Computed values

DFT (PBE) run on TmPrFe2Si4 in Immm finished: volume = 17 Å³ per atom
r²SCAN+D3(BJ)-ATM+SOC run on TaMo3 in Pmma (remark: doubtful: it includes the strain energy of another functional's geometry) finished: energy relative to the Fm-3m order = 18.34 meV/atom
DFT (PBEsol) run on ordered CdS0.5Se0.5 in Pmn21 finished: calculated band gap = 0.7 eV
MACE-MPA-0 (machine-learned potential) run on Ti2MoFe in P2/m finished: bulk modulus = 183 GPa